DD-PBE0 on HSE06 geometries run on beta-gallium(III) oxide [C2/m], H_i-Li_Ga pair, charge 0, spin 1/2, on the Ga site with 4 O at a mean 1.84 Å, about C1 symmetry, nucleus: Ga with 4 O at 1.82 to 1.89 Å, 1.89 Å from the atom with the most spin (remark: the isotropic part lacks core polarization) finished: isotropic ⁶⁹Ga hyperfine coupling a = -78.6 MHz, axial ⁶⁹Ga hyperfine coupling b (A∥ = a + 2b) = 1.35 MHz
PBEsol on HSE06 geometries run on wurtzite GaN [P63mc], Ca on Ga's site next to Zn on Ga's site, charge -1, spin 1/2, about Cs symmetry, nucleus: Ga with 4 N at 1.92 to 1.94 Å, 1.92 Å from the atom with the most spin, mean of 2 alike (remark: the isotropic part lacks core polarization) finished: isotropic ⁶⁹Ga hyperfine coupling a = -66.8 MHz, axial ⁶⁹Ga hyperfine coupling b (A∥ = a + 2b) = 1.99 MHz